We ran r²SCAN+rVV10 on a single Pb adatom on monolayer h-BN and found that its adatom–B bond length (shortest) at the lowest-barrier diffusion transition state is 3.19 Å, its saddle-point height over the outermost atom of the clean surface, lowest-energy hopping path is 3.05 Å, its Bader charge at the saddle point of the lowest-barrier hop is 0.03 e and its magnitude of the adatom's Hirshfeld spin moment at the transition state of the lowest-barrier hop is 1.77 μB.